Computed values

## BiZnF5 [C2/c]
DFT (r2SCAN) results
hole effective mass perpendicular to the bc plane: 0.52 m0
mh* along c: 2.4 m0
mh* (∥ b): 24 m0

## orthorhombic barium magnesium fluoride (BaMgF₄) [No. 63]
DFT (r2SCAN) results
mh* (∥ a): 4.1 m0
mh* along c: 14 m0
mh* (∥ b): 19 m0